compound  method  remark  distance to the closest Se atom at the transition state for the easiest surface hop [Å]  hTS of the easiest hop (zero at the clean surface's outermost atom) [Å]  Bader charge at the transition state of the lowest-barrier hop [e]  absolute Hirshfeld spin moment of the adatom at the saddle point of the easiest hop [μB]
a single Au adatom on monolayer 1T-PtSe2  r2SCAN+rVV10  may depend on the cell and k-mesh  2.69  1.72  -0.01  0.19